Computed values

Crystal	Symmetry	System	Theory	Cell volume per atom [Å³ per atom]
hexagonal In2GaAlO6	P-6m2, no. 187	+1% uniaxial strain along [0001]	PBE	11.6
NiTeSe	P3m1	-	PBE	21.3
Si3GeSn2	Imm2	+1.5% biaxial strain in the (001) plane	GFN1-xTB (tight binding)	25.8
monoclinic SnSi2	Cm, no. 8	-	GFN1-xTB (tight binding)	24.8
monoclinic SnVN2F2	Pm, no. 6	-	PET-OMat-S (machine-learned potential)	12.3
TiTa2NbC4	R3m	-	PET-MAD-S 1.6 (machine-learned potential)	10.9
tetragonal Co2NiSi6	I4/mmm, no. 139	-	GFN1-xTB (tight binding)	14.0
monoclinic WMoS4	Pm, no. 6	+0.75% biaxial strain in the (001) plane	PBE+D3(BJ)	17.5